DFT results

1. BeAg2SnS4 in I-42m, (100) surface, 13.1 Å film: r²SCAN+SOC (remark: doubtful: it includes the strain energy of another functional's geometry) surface energy γ 0.8 J/m2
2. (010)-oriented AuAg5Zn6 surface in No. 65, 13.1 Å thick film: HSE06 (remark: doubtful: it includes the strain energy of another functional's geometry) surface energy γ 0.9 J/m2
3. BeZn4S3Te2 in R3m, (11-20) surface, 7.9 Å film: r²SCAN+rVV10+SOC (remark: doubtful: it includes the strain energy of another functional's geometry) surface energy γ 0.3 J/m2
4. (11-20)-oriented B2PSb surface in No. 160, 6.9 Å thick film: r²SCAN surface energy γ 1.1 J/m2
5. SnPtGe in F-43m, (110) surface, 6.6 Å film: PET-MAD-S 1.6 (machine-learned potential) surface energy γ 0.8 J/m2
6. Na5Cl4Br in C2/m, (010) surface, 8.0 Å film: PBEsol surface energy γ 0.3 J/m2
7. (101)-oriented V8W surface in No. 139, 11.3 Å thick film: r²SCAN surface energy γ 2.8 J/m2
8. Rb2NiCl5 in I4mm, (100) surface, 10.5 Å film: r²SCAN+rVV10 surface energy γ 0.2 J/m2
9. NpSb in Fm-3m, (001) surface, 15.3 Å film: PBEsol surface energy γ 0.8 J/m2
10. (10-10)-oriented Ni2Cu7 surface in No. 162, 7.5 Å thick film: r²SCAN+rVV10 surface energy γ 2.4 J/m2
11. (001)-oriented Fe3Co2 surface in No. 139, 21.1 Å thick film: BEEF-vdW (remark: doubtful: it includes the strain energy of another functional's geometry) surface energy γ 2.6 J/m2
12. (100)-oriented Rb2MgCl2I2 surface in No. 139, 12.7 Å thick film: WC (remark: doubtful: it includes the strain energy of another functional's geometry) surface energy γ 0.2 J/m2
13. (110)-oriented ScPt2In surface in No. 123, 17.0 Å thick film: r²SCAN+SOC surface energy γ 0.9 J/m2
14. (100)-oriented RbLi2F3 surface in No. 139, 7.7 Å thick film: HSE06 surface energy γ 0.4 J/m2
15. CoRuP2 in P21/m, (001) surface, 5.8 Å film: r²SCAN surface energy γ 1.8 J/m2
16. ZrMoSi in Pnma, (010) surface, 7.0 Å film: vdW-DF-C09 (remark: doubtful: it includes the strain energy of another functional's geometry) surface energy γ 3.0 J/m2
17. (100)-oriented Fe5Ni7 surface in No. 12, 15.8 Å thick film: r²SCAN surface energy γ 2.5 J/m2
18. (010)-oriented Ba2SbSnP surface in No. 11, 4.6 Å thick film: HSE06 surface energy γ 0.4 J/m2
19. (010)-oriented SrCu2In5 surface in No. 12, 7.8 Å thick film: r²SCAN+SOC surface energy γ 0.8 J/m2
20. RbCo2Se2 in I4/mmm, (101) surface, 3.7 Å film: PET-OMat-S (machine-learned potential) surface energy γ 0.4 J/m2
21. KGeTe3 in P-1, (001) surface, 19.6 Å film: HSEsol+SOC (remark: doubtful: it includes the strain energy of another functional's geometry) surface energy γ 0.3 J/m2
22. CaPtGe in P-62m, (10-10) surface, 12.1 Å film: PET-OMat-S (machine-learned potential) surface energy γ 0.9 J/m2
23. Cr3Al4 in I4/mmm, (100) surface, 7.5 Å film: PBEsol (remark: doubtful) surface energy γ 2.4 J/m2
24. (11-20)-oriented HfTa3C2As2 surface in No. 156, 6.6 Å thick film: r²SCAN surface energy γ 2.4 J/m2
25. (100)-oriented GdCuGa3 surface in No. 107, 6.1 Å thick film: r²SCAN (remark: doubtful: it includes the strain energy of another functional's geometry) surface energy γ 1.2 J/m2
26. LaAg3Sb2 in P-3m1, (10-10) surface, 16.0 Å film: PBEsol+D3 (remark: doubtful: it includes the strain energy of another functional's geometry) surface energy γ 1.3 J/m2
27. (010)-oriented BaCu2Ga5 surface in No. 71, 17.7 Å thick film: r²SCAN surface energy γ 0.9 J/m2
28. (001)-oriented CrB-type manganese monoboride surface, 17.6 Å thick film: LDA (remark: doubtful: it includes the strain energy of another functional's geometry) surface energy γ 3.7 J/m2
29. (11-20)-oriented RbMgSbBr6 surface in No. 149, 3.5 Å thick film: PET-OMat-S (machine-learned potential) (remark: doubtful: the cell's symmetry or starting geometry may have kept it from a lower structure) surface energy γ 0.1 J/m2
30. (001)-oriented CuZn2P2O8 surface in No. 2, 6.1 Å thick film: PBEsol surface energy γ 0.3 J/m2
31. (111)-oriented Sc6Ga2N surface in No. 225, 20.1 Å thick film: PBEsol surface energy γ 1.4 J/m2
32. (100)-oriented Y2Pt2In surface in No. 127, 11.5 Å thick film: HSE06 (remark: doubtful: it includes the strain energy of another functional's geometry) surface energy γ 1.4 J/m2